Compound & Case & Theory & C-centred 2p character of the orbital holding the additional electron in the structurally relaxed anion [%] & W-centred 5d character of the orbital holding the additional electron in the structurally relaxed anion [%] & O-centred 2p character of the orbital holding the additional electron in the structurally relaxed anion [%] & C-centred 2s character of the orbital holding the additional electron in the structurally relaxed anion [%] & W-centred 6s character of the orbital holding the additional electron in the structurally relaxed anion [%] & Residual weight of the relaxed anion's extra-electron orbital after projecting out the occupied free-atom shells [%] \\
\hline
gaseous W(CO)4(NMe3) & name: tetracarbonyl(trimethylamine)tungsten & ωB97M-V//ωB97X-D3(BJ) & 40 & 24 & 16 & 5 & 4 & 9 \\